Simulation summary

ωB97M-V/C-PCM//B3LYP-D4 run on Si–N bond cleavage by aqueous NH2O⁻ in the silicon nitride cluster model Si(NHSiH3)3-NH2, 3 additional explicit water molecules, 1 M etchant, associative mechanism (remark: this method missed its lab check; the change with temperature is unreliable; a lower path may exist; ωB97M-V's Si-N barriers are far below those from measured etch rates) finished: log10(k_Eyring/s⁻¹) per bond at 80 °C with 1 mol/L etchant = 1.4
DLPNO-CCSD(T)/CBS//B3LYP-D4 plus ωB97M-V/SMD solvation run on acid hydrolysis of the Si–N bond of Si(NH2)2-NH in the Si(NH2)2NH(SiH2NH) ring (silicon nitride cluster model) with H3O⁺ in aqueous solution, 3 additional explicit water molecules, 1 M etchant, associative mechanism (remark: this method missed its lab check; the change with temperature is unreliable; probably overstates the barrier, as another protonated group would leave first; ωB97M-V's Si-N barriers are far below those from measured etch rates) finished: log10(k_Eyring/s⁻¹) per bond at 80 °C with 1 mol/L etchant = 8.8, log10(k_Eyring/s⁻¹) per bond at 160 °C with 1 mol/L etchant = 9.1
ωB97M-V/C-PCM//B3LYP-D4 run on Ga–P bond cleavage in Ga(OH)2(H2O)-PH2 (a cluster model of GaP) by OH⁻ in aqueous solution, explicit solvation by 6 extra waters, 1 molar etchant, hydrolytic mechanism (remark: this method missed its lab check; the change with temperature is unreliable; the metal has fewer neighbors than in many solids, so may react far more easily than its film; the metal may hold too few waters; ωB97M-V's barriers on metals are below measured ones) finished: log10(k_Eyring/s⁻¹) per bond at 80 °C with 1 mol/L etchant = 0.4
LC-ωPBE-D3(BJ)/SMD//B3LYP-D4 run on Si–Si scission by OH⁻(aq) at SiF-Si in a Si(111) cluster model (corner site, H-terminated Si10 cage), 3 additional explicit water molecules, 1 M etchant, associative mechanism (remark: this method missed its lab check; the change with temperature is unreliable) finished: log10(k_Eyring/s⁻¹) per bond at 80 °C with 1 mol/L etchant = 3.2
PBE0-D3(BJ)/SMD//B3LYP-D4 run on the aqueous cleavage of the Si-Sn bond of SiH2(OH)-SnH3 (a cluster model of SiGeSn) by HF, 3 further explicit waters, etchant at 1 mol/L, associative path (remark: this method missed its lab check; the change with temperature is unreliable) finished: log10(k_Eyring/s⁻¹) per bond at 80 °C with 1 mol/L etchant = 3.0
ωB97M-V/C-PCM//B3LYP-D4 run on Zr–O bond cleavage in Zr(OH)2F-OZr(OH)3 (a cluster model of ZrO2) by HF2⁻ in aqueous solution, with 3 extra explicit water molecules and 1 M etchant, route where the new group first attaches to the metal (remark: this method missed its lab check; the change with temperature is unreliable; the metal has fewer neighbors than in many solids, so may react far more easily than its film; the metal may hold too few waters; ωB97M-V's barriers on metals are below measured ones; forms with a further bridge, which can be much lower, were left out) finished: log10(k_Eyring/s⁻¹) per bond at 80 °C with 1 mol/L etchant = 2.4
PBE0-D3(BJ)/SMD//B3LYP-D4 run on aqueous reaction between the OH⁻ anion and SiH(SiH3)2-H (a cluster analogue of silicon) that breaks the Si–H bond, 2 additional explicit water molecules, 1 M etchant, associative mechanism (remark: this method missed its lab check; the change with temperature is unreliable; rough, as its top isn't a saddle) finished: log10(k_Eyring/s⁻¹) per bond at 80 °C with 1 mol/L etchant = 2.0
ωB97M-V/C-PCM//B3LYP-D4 run on the aqueous cleavage of the Si-H bond of SiH(GeH3)F-H (a cluster model of SiGe) by OH⁻, 3 further explicit waters, etchant at 1 mol/L, associative path (remark: this method missed its lab check; the change with temperature is unreliable; rough, as its top isn't a saddle) finished: log10(k_Eyring/s⁻¹) per bond at 80 °C with 1 mol/L etchant = 4.9
LC-ωPBE-D3(BJ)/SMD//B3LYP-D4 run on the aqueous cleavage of the Si-Si bond of Si(SiH3)(OH)2-SiH3 (a cluster model of silicon) by H3PO4, 3 further explicit waters, etchant at 1 mol/L, direct path with no adduct (remark: this method missed its lab check; the change with temperature is unreliable) finished: log10(k_Eyring/s⁻¹) per bond at 80 °C with 1 mol/L etchant = -4.7, log10(k_Eyring/s⁻¹) per bond at 160 °C with 1 mol/L etchant = -3.5
LC-ωPBE-D3(BJ)/SMD//B3LYP-D4 run on Si-O bond breaking by HF2⁻ in the water-solvated Si(CH3)(OH)2-OSiH3 cluster model of a low-permittivity organosilicate, 3 additional explicit water molecules, 1 M etchant, associative mechanism (remark: this method missed its lab check; the change with temperature is unreliable) finished: log10(k_Eyring/s⁻¹) per bond at 80 °C with 1 mol/L etchant = 1.6
PBE0-D3(BJ)/SMD//B3LYP-D4 run on breaking of the Y-O bond in a cluster model of Y2O3, YF2(H2O)-OY(OH)2(H2O), by HF with H3O⁺ participation in the aqueous phase, explicit solvation by 3 extra waters, 1 molar etchant in preassociated form, bond from metal to entering group formed first (remark: this method missed its lab check; the change with temperature is unreliable; the metal has fewer neighbors than in many solids, so may react far more easily than its film; the metal may hold too few waters; ωB97M-V's barriers on metals are below measured ones; forms with a further bridge, which can be much lower, were left out) finished: log10 of the Eyring rate constant per bond (s⁻¹) at 80 °C and 1 M preassociated etchant = 7.9
r2SCAN-D4/SMD//B3LYP-D4 run on wet-etch step in which aqueous OH⁻ cleaves the Ge-H bond of the Ge cluster model GeH(GeH3)2-H, 3 additional explicit water molecules, 1 M etchant, direct pathway without adduct formation (remark: this method missed its lab check; the change with temperature is unreliable; rough, as its top isn't a saddle; ωB97M-V's barriers for Ge and SiGe are far above those from measured etch rates) finished: log10(k_Eyring/s⁻¹) per bond at 80 °C with 1 mol/L etchant = -6.8
LC-ωPBE-D3(BJ)/SMD//B3LYP-D4 run on the aqueous cleavage of the In-O bond of [In(OH)3-OSi(OH)3]⁻ (a cluster model of a silicate of In) by H3PO4, 3 further explicit waters, etchant at 1 mol/L, a path on which the metal first binds the new group (remark: this method missed its lab check; the change with temperature is unreliable; the metal has fewer neighbors than in many solids, so may react far more easily than its film; the metal may hold too few waters; ωB97M-V's barriers on metals are below measured ones; forms with a further bridge, which can be much lower, were left out) finished: log10(k_Eyring/s⁻¹) per bond at 80 °C with 1 mol/L etchant = 7.4, log10(k_Eyring/s⁻¹) per bond at 160 °C with 1 mol/L etchant = 8.3
LC-ωPBE-D3(BJ)/SMD//B3LYP-D4 run on aqueous cleavage of the Si-O bond of Si(CH=CH2)(OH)2-OSiH3 (a cluster model of a low-k film or a silane's monolayer) by acid hydrolysis with H3O⁺, 3 additional explicit water molecules, 1 M etchant, associative mechanism (remark: this method missed its lab check; the change with temperature is unreliable; a structure keeps a stray imaginary mode; probably too high, as the hydronium must stay beside the bond) finished: log10(k_Eyring/s⁻¹) per bond at 80 °C with 1 mol/L etchant = -1.9, log10(k_Eyring/s⁻¹) per bond at 160 °C with 1 mol/L etchant = -1.1
r2SCAN-D4/SMD//B3LYP-D4 run on aqueous cleavage of the Si-O bond of Si(OH)-O at a bridgehead of the cage Si(OSiH2O)3SiH (a cluster model of SiO2) by HF, 3 additional explicit water molecules, 1 M etchant, associative mechanism (remark: this method missed its lab check; the change with temperature is unreliable) finished: log10(k_Eyring/s⁻¹) per bond at 80 °C with 1 mol/L etchant = 3.2
ωB97M-V/C-PCM//B3LYP-D4 run on Si–Si bond rupture in aqueous medium with HF2⁻ as the etching species (silicon represented by the cluster Si(SiH3)2(OH)–SiH3), 1 further explicit water, etchant at 1 mol/L, associative path (remark: this method missed its lab check; the change with temperature is unreliable; rough, as its top isn't a saddle; with so few waters the separated reactants lie too high, so the etchant seems too reactive) finished: log10(k_Eyring/s⁻¹) per bond at 80 °C with 1 mol/L etchant = 1.2
ωB97M-V/C-PCM//B3LYP-D4 run on acid hydrolysis of the Si-O bond in SiF3-OH by aqueous H3O⁺, 3 additional explicit water molecules, 1 M etchant, associative mechanism (remark: this method missed its lab check; the change with temperature is unreliable; probably too high, as the hydronium must stay beside the bond) finished: log10(k_Eyring/s⁻¹) per bond at 80 °C with 1 mol/L etchant = -1.9, log10(k_Eyring/s⁻¹) per bond at 160 °C with 1 mol/L etchant = -1.3
ωB97M-V/C-PCM//B3LYP-D4 run on Si–O bond cleavage in Si(OSiH3)(OH)F-OSiH3 (a cluster model of SiO2) by OH⁻ in aqueous solution, 3 additional explicit water molecules, 1 M etchant, associative mechanism (remark: this method missed its lab check; the change with temperature is unreliable) finished: log10(k_Eyring/s⁻¹) per bond at 80 °C with 1 mol/L etchant = 4.6
LC-ωPBE-D3(BJ)/SMD//B3LYP-D4 run on the aqueous oxidation of the Si-Si bond of Si(OSiH3)(SiH3)(OH)-SiH3 (a cluster model of silicon with oxygen) by H2O2, 3 further explicit waters, etchant at 1 mol/L, multistep oxidation (remark: this method missed its lab check; the change with temperature is unreliable) finished: log10(k_Eyring/s⁻¹) per bond at 80 °C with 1 mol/L etchant = -5.8
r2SCAN-D4/SMD//B3LYP-D4 run on Si-C bond oxidation by H2SO5(aq) (low-k organosilicate, cluster model Si(OH)3-CH3), 3 extra explicit H2O, preassociated etchant at 1 mol/L, multistep oxidation (remark: this method missed its lab check; the change with temperature is unreliable) finished: log10 of the Eyring rate constant per bond (s⁻¹) at 80 °C and 1 M preassociated etchant = -3.9, log10 of the Eyring rate constant per bond (s⁻¹) at 130 °C and 1 M preassociated etchant = -3.2
r2SCAN-D4/SMD//B3LYP-D4 run on aqueous oxidation of the Ge-H bond of GeH(GeH3)2-H (a cluster model of germanium) by H2O2 with NH3, +3 explicit H2O, [preassociated etchant] = 1 M, one-step oxidation (remark: this method missed its lab check; the change with temperature is unreliable; B3LYP-D4 and ωB97M-V disagree, so the saddle may be misplaced; ωB97M-V's barriers for Ge and SiGe are far above those from measured etch rates) finished: log10 of the Eyring rate constant per bond (s⁻¹) at 80 °C and 1 M preassociated etchant = -2.2
ωB97M-V/C-PCM//B3LYP-D4 run on the aqueous cleavage of the Si-Ge bond of SiH(OH)2-GeH3 (a cluster model of SiGe) by HF2⁻, 3 further explicit waters, etchant at 1 mol/L, associative path (remark: this method missed its lab check; the change with temperature is unreliable; ωB97M-V's barriers for Ge and SiGe are far above those from measured etch rates) finished: log10(k_Eyring/s⁻¹) per bond at 80 °C with 1 mol/L etchant = 3.6
r2SCAN-D4/SMD//B3LYP-D4 run on aqueous cleavage of the Si-O bond of Si(OH)-O at a corner of the prism Si6O9, on the edge between its two triangles, whose other corners bear H (a cluster model of SiO2) by H3PO4, 3 additional explicit water molecules, 1 M etchant, associative mechanism (remark: this method missed its lab check; the change with temperature is unreliable) finished: log10(k_Eyring/s⁻¹) per bond at 80 °C with 1 mol/L etchant = -0.5, log10(k_Eyring/s⁻¹) per bond at 160 °C with 1 mol/L etchant = -0.1
LC-ωPBE-D3(BJ)/SMD//B3LYP-D4 run on Si(GeH3)2(OH)-H + H2O (aqueous Si-H cleavage, SiGe cluster model), +3 explicit H2O, pure H2O, associative (remark: this method missed its lab check; the change with temperature is unreliable) finished: per-bond log10 TST rate (rate in s⁻¹) in water alone at T = 80 °C = -3.7, per-bond log10 TST rate (rate in s⁻¹) in water alone at T = 160 °C = -2.2
r2SCAN-D4/SMD//B3LYP-D4 run on the aqueous cleavage of the Si-B bond of SiH2(OH)-BH3⁻ (a cluster model of boron-doped silicon) by HF, 3 further explicit waters, etchant at 1 mol/L, direct path with no adduct (remark: this method missed its lab check; the change with temperature is unreliable) finished: log10(k_Eyring/s⁻¹) per bond at 80 °C with 1 mol/L etchant = 2.0
PBE0-D3(BJ)/SMD//B3LYP-D4 run on the aqueous cleavage of the Si-Cl bond of Si(SiH3)3-Cl (a cluster model of silicon after a halogen's etch) by water (helped by NH4⁺), 3 further explicit waters, etchant at 1 mol/L, direct path with no adduct (remark: this method missed its lab check; the change with temperature is unreliable) finished: log10(k_Eyring/s⁻¹) per bond at 80 °C with 1 mol/L etchant = 4.4
PBE0-D3(BJ)/SMD//B3LYP-D4 run on the aqueous cleavage of the Sc-O bond of Sc(OH)2(H2O)-OSc(OH)2(H2O) (a cluster model of Sc2O3) by H2O2 (keeping its O-O bond), 3 further explicit waters, etchant at 1 mol/L, a path on which the metal first binds the new group (remark: this method missed its lab check; the change with temperature is unreliable; the metal has fewer neighbors than in many solids, so may react far more easily than its film; the metal may hold too few waters; ωB97M-V's barriers on metals are below measured ones; forms with a further bridge, which can be much lower, were left out) finished: log10(k_Eyring/s⁻¹) per bond at 80 °C with 1 mol/L etchant = 7.2
ωB97M-V/C-PCM//B3LYP-D4 run on oxidation of the Si–Si bond in the silicon cluster model Si(SiH3)2(OH)-SiH3 by HO2⁻ in aqueous solution, oxidation via a stepwise pathway, no additional explicit solvent water, etchant at 1 M (remark: this method missed its lab check; the change with temperature is unreliable; with so few waters the separated reactants lie too high, so the etchant seems too reactive) finished: log10(k_Eyring/s⁻¹) per bond at 80 °C with 1 mol/L etchant = 6.4
r2SCAN-D4/SMD//B3LYP-D4 run on the aqueous cleavage of the Ge-H bond of Ge(OH)3-H by OH⁻, 3 further explicit waters, etchant at 1 mol/L, associative path (remark: this method missed its lab check; the change with temperature is unreliable; ωB97M-V's barriers for Ge and SiGe are far above those from measured etch rates) finished: log10(k_Eyring/s⁻¹) per bond at 80 °C with 1 mol/L etchant = -0.1
LC-ωPBE-D3(BJ)/SMD//B3LYP-D4 run on breaking of the Si-N bond in a cluster model of SiCN, Si(CH3)(OH)2-NHSiH3, on reaction with F⁻ in the aqueous phase, 3 additional explicit water molecules, 1 M etchant, associative mechanism (remark: this method missed its lab check; the change with temperature is unreliable; ωB97M-V's Si-N barriers are far below those from measured etch rates) finished: log10(k_Eyring/s⁻¹) per bond at 80 °C with 1 mol/L etchant = -1.0
ωB97M-V/C-PCM//B3LYP-D4 run on aqueous oxidation of the Si-H bond of Si-H on the dimer of a nine-atom cage cut from Si(100) and capped with H (a cluster model of silicon) by peracetic acid, oxidation by a one-step mechanism, 1 mol dm⁻³ etchant, 3 explicit water molecules added (remark: this method missed its lab check; the change with temperature is unreliable; B3LYP-D4 and ωB97M-V disagree, so the saddle may be misplaced; probably too high, as this functional overestimates saddles with a long O-O bond) finished: log10(k_Eyring/s⁻¹) per bond at 80 °C with 1 mol/L etchant = -10.3
LC-ωPBE-D3(BJ)/SMD//B3LYP-D4 run on the aqueous cleavage of the Hf-O bond of HfF3-OSi(OH)3 (a cluster model of a silicate of Hf) by OH⁻, 3 further explicit waters, etchant at 1 mol/L, hydrolysis (remark: this method missed its lab check; the change with temperature is unreliable; rough, as its top isn't a saddle; the metal has fewer neighbors than in many solids, so may react far more easily than its film; the metal may hold too few waters; ωB97M-V's barriers on metals are below measured ones; forms with a further bridge, which can be much lower, were left out) finished: log10(k_Eyring/s⁻¹) per bond at 80 °C with 1 mol/L etchant = 4.6